Formula	Space group	Case	Functional	V/N [Å3/atom]
ZrBaN2	P4/nmm, tetragonal	under 8 GPa pressure	GGA-PBEsol	16.7